DFT results

Q: What does r2SCAN give for the (010) surface plane of ordered Ga0.6Al0.4As0.8Sb0.2 (#8) (film thickness 6.1 Å)?
A: The computed min. direct gap is 0.809 eV.

Q: What does SOGGA give for the (100) surface plane of Ra2MgF6 (#139) (film thickness 6.1 Å)?
A: The electron affinity is 2.0 eV.